W₂MoAl intermetallic (space group Ama2) by HSE12+SOC -> cell volume per atom 15.1 A^3/atom